Formula, Case, Method, Remark, Molecular adsorption energy (negative if bound) [eV]
bare Ru(0001) surface, "dimethylbis(methylcyclopentadienyl)hafnium adsorbed, simulation cell cross-section 1.57 nm²", optB88-vdW//r2SCAN+rVV10, not checked against measurements; the adsorbed molecule has a nearly broken bond, -2.10
bare Co(0001) surface, "trichloro(cyclopentadienyl)hafnium adsorbed, simulation cell cross-section 0.84 nm²", RPBE//r2SCAN+rVV10, not checked against measurements, 0.43
bare W(110) surface, "HfCl4 adsorbed on a full inhibitor layer of benzenethiol (bound by PhSH → C6H5S* + ½ H2; 2.0 per nm²), less one molecule per cell,, simulation cell cross-section 1.48 nm²", optB88-vdW//r2SCAN+rVV10, not checked against measurements, -2.84
non-crystalline Si₃N₄ with 4.3 surface NH₂ and 4.3 surface NH per square nanometer, "tricarbonyl(trimethylenemethane)ruthenium adsorbed on a full inhibitor layer of 1,2-ethanedithiol (bound by ethanedithiol + NH2* → C2H5S2* + NH3; 3.4 per nm²), simulation cell cross-section 1.16 nm²", HSE06-D3(BJ)//r2SCAN+rVV10, not checked against measurements; one patch of a glass that a learned potential made; the reference layer relaxed to a lower form; the slab has a lower form, -0.57
a-SiO₂ slab with 4.1 surface OH per nm², "tricarbonyl(trimethylenemethane)ruthenium adsorbed on a full inhibitor layer of benzoic acid (bound by PhCOOH + OH* → C7H5O2* + H2O; 3.4 per nm²), less one molecule per cell,, simulation cell cross-section 1.45 nm²", HSE06-D3(BJ)//r2SCAN+rVV10, not checked against measurements; one patch of a glass that a learned potential made; the slab has a lower form, -0.87
amorphous HfO2 with 6.7 OH per nm², "(cyclopentadienyl)trimethoxohafnium adsorbed on a full inhibitor layer of butanethiol (bound by BuSH + OH* → C4H9S* + H2O; 3.3 per nm²), 1.19 nm² cell", HSE06-D3(BJ)//r2SCAN+rVV10, not checked against measurements; one patch of a glass that a learned potential made, -0.77
pristine TiC(100), "bis(ethylcyclopentadienyl)ruthenium adsorbed on a full inhibitor layer of butanethiol (bound by BuSH → C4H9S* + H*; 2.5 per nm²), simulation cell cross-section 1.21 nm²", optB88-vdW//r2SCAN+rVV10, not checked against measurements, -1.29
bare Ir(111) surface, "tricarbonyl(trimethylenemethane)ruthenium adsorbed on a full inhibitor layer of aniline (bound by aniline → aniline*; 1.3 per nm²), simulation cell cross-section 1.59 nm²", rev-vdW-DF2//r2SCAN+rVV10, not checked against measurements, -0.64
bare TiN(100), "H2 adsorbed on a full inhibitor layer of trimethoxy(phenyl)silane (bound by SiPh(OMe)3 → SiC8H11O2* + CH3O*; 1.1 per nm²), 1.78 nm² cell", r2SCAN+rVV10, this method missed its lab check on layers' densities and losses, -0.17
"amorphous TiO₂ with 4.1 OH per nm², carrying the product of O-H* + MoOCl₄ → O-MoOCl₃* + HCl", "H2 adsorbed, simulation cell cross-section 1.46 nm²", rev-vdW-DF2//r2SCAN+rVV10, not checked against measurements; one patch of a glass that a learned potential made, -0.06
"H/Si₀.₅Ge₀.₅(100)-(2×1) (two H per dimer, one on each atom)", "bis(ethylcyclopentadienyl)ruthenium adsorbed, simulation cell cross-section 1.22 nm²", rev-vdW-DF2//r2SCAN+rVV10, not checked against measurements; one random arrangement of the alloy, -0.62
bare Cu(111) surface, "(1-ethyl-1,4-cyclohexadiene)(ethylbenzene)ruthenium adsorbed on a full inhibitor layer of pyridine (bound by pyridine → C5H4N* + ½ H2; 4.7 per nm²), simulation cell cross-section 1.48 nm²", rev-vdW-DF2//r2SCAN+rVV10, not checked against measurements, -0.60
bare Mo(110), "MoO2Cl2 adsorbed on a full inhibitor layer of CF3C2H4SH (bound by CF3C2H4SH → C3H4SF3* + ½ H2; 5.9 per nm²), 1.54 nm² cell", optB88-vdW//r2SCAN+rVV10, not checked against measurements; it binds more strongly between the inhibitors; its electronic state is in doubt, -0.39
"hydroxylated (1̄11) surface of monoclinic ZrO₂, with 4.5 bridging OH groups per nm²", "tetrakis(dimethylamido)zirconium adsorbed on a full inhibitor layer of butanethiol (bound by BuSH + OH* → C4H9S* + H2O; 3.0 per nm²), less one molecule per cell,, simulation cell cross-section 1.33 nm²", HSE06-D3(BJ)//r2SCAN+rVV10, not checked against measurements; it binds more strongly between the inhibitors, -1.69
a-Al₂O₃ slab with 7.2 surface OH per nm², "MoO2Cl2 adsorbed on a full inhibitor layer of octylphosphonic acid (bound by OctPO3H2 → OctPO3H2*; 4.5 per nm²), simulation cell cross-section 1.11 nm²", ωB97M-V//r2SCAN+rVV10, not checked against measurements; one patch of a glass that a learned potential made; the reference layer relaxed to a lower form; the slab has a lower form, -0.45
dimerized Si(100)-(2×1) slab bearing one NH₂ per dimer along one side of the row and one H per dimer along the other, "MoO2Cl2 adsorbed on a full inhibitor layer of butanethiol (bound by BuSH + NH2* → C4H9S* + NH3; 3.4 per nm²), simulation cell cross-section 1.18 nm²", r2SCAN+rVV10, not checked against measurements, -0.41
"disordered RuO₂ layer on Ru(0001), with 3.8 OH per nm² (a model of ruthenium's native oxide)", "tricarbonyl(trimethylenemethane)ruthenium adsorbed on a full inhibitor layer of pyridine (bound by pyridine → pyridine*; 1.9 per nm²), less one molecule per cell,, simulation cell cross-section 1.57 nm²", r2SCAN+rVV10, not checked against measurements; one patch of a glass that a learned potential made, -1.29
bare Pt(111), "H2 adsorbed on a full inhibitor layer of trimethoxy(propyl)silane (bound by Si(nPr)(OMe)3 → SiC6H15O3* + ½ H2; 1.8 per nm²), 1.67 nm² cell", optB88-vdW//r2SCAN+rVV10, r2SCAN+rVV10 missed its lab check on layers' densities and losses, -0.08
amorphous Ta2O5 with 4.7 OH per nm², "tricarbonyl(trimethylenemethane)ruthenium adsorbed on a full inhibitor layer of butylphosphonic acid (bound by BuPO3H2 + OH* → PC4H10O3* + H2O; 4.7 per nm²), less one molecule per cell,, 1.27 nm² cell", optB88-vdW//r2SCAN+rVV10, not checked against measurements; one patch of a glass that a learned potential made; the reference layer relaxed to a lower form; the slab has a lower form, -0.89